Calculated properties

SiGe in Pmma (at p = 6 GPa) was studied in GW (G0W0 from PBEsol), where its calculated E_g (direct) equals 0.955 eV.

Within LDA, HfCoNiSi6 in P3m1 (at 2.5 GPa) is found to have a density of states N(E) averaged over approximately E_F ± 0.2 eV of 0.217 states/eV per atom.

PbCdTe2 (lead cadmium telluride) in R-3m ((0001)-plane biaxial strain: +1.5%) was studied in PET-OMat-S (machine-learned potential), where its strain energy per atom equals 2.670 meV atom⁻¹ and its avg. in-plane stress (+ = tension) equals 0.845 GPa.

A sheet of ZrSe2 (on the lattice of VSe2) was studied in PBE, where its work function Φ equals 5.05 eV.

Li6NiCl8 (lithium nickel chloride) in Fm-3m was studied in PBE, where its atomic volume equals 18.1 Å³ per atom.

Within PET-OMat-S (machine-learned potential), a two-dimensional crystal of Bi2Sb2Te3Se3 (under an in-plane biaxial strain of -1.6%) is found to have a strain energy per atom of 3.211 meV atom⁻¹ and a mean in-plane stress (σ_xx + σ_yy)/2 (negative in compression) of -1.039 N/m.

Within MACE-MPA-0 (machine-learned potential), β-Li2SO4 in P2_1/c (-1.5% axial strain in the [010] direction) is found to have a strain energy per atom of 0.507 meV atom⁻¹ and a uniaxial stress (+ tensile, − compressive) of -0.863 GPa.

α-cristobalite SiO2 in P4_12_12 was studied in PET-MAD-S 1.6 (machine-learned potential), where its total-energy difference E − E_C2/c equals -8.93 meV atom⁻¹.